Computed values

a-Si3N4 slab terminated by NH2 (4.3 nm⁻²) and NH (4.3 nm⁻²), trichloro(cyclopentadienyl)hafnium adsorbed on a full inhibitor layer of acetylacetone (enol) (bound by Hacac + NH2* → C5H7O2* + NH3; 3.4 per nm²), less one molecule per cell,, simulation cell cross-section 1.16 nm² | HSE06-D3(BJ)//r2SCAN+rVV10 (remark: not checked against measurements; one patch of a glass that a learned potential made; the slab has a lower form) | molecular adsorption energy (negative if bound): -0.98 eV
HfO2 (Pca2_1), substitutional C impurity at the O site complexed with a substitutional Ti impurity at the Hf site, most stable configuration of each charge state | HSE06 (remark: the pair may not be bound; its two charges lie on unlike sites or axes; not checked against measurements) | transition level above valence band (-2/-3): 4.96 eV | pressure coefficient of the transition level's height above the valence band (-2/-3): 40 meV/GPa | pressure coefficient of the transition level's depth below the conduction band (-2/-3): -32 meV/GPa
gaseous Ti(SiH3)(OMe)3 | PBE0-D3(BJ) | dipole moment: 3.41 D | HOMO energy: -6.60 eV | calculated HOMO-LUMO gap: 5.60 eV | zero-point energy: 391.1 kJ/mol | standard entropy at 298 K: 514 J/(mol K) | harmonic wavenumber of the strongest infrared band: 1227 cm-1
SnF4(001), reaction Sn(Me2amd)* + 3 F* → Sn vacancy + SnF3(Me2amd)(g) (Me2amd = N,N'-dimethylacetamidinate) at a top Sn atom (originally bonded to 6 F), 1.65 nm² cell | HSE06-D3(BJ)//r2SCAN+rVV10 (remark: not checked against measurements) | desorption energy of the etch product: 4.14 eV